First-principles data

[r²SCAN+U with the gap of HSE06, with independent particles] SnVO4 [Cmmm], gap: HSE06, wavelength: 225, period: 100, width: 30, height: 150: film refractive index at 225 nm = 2.45, imaginary part of the film's refractive index at 225 nm = 1.13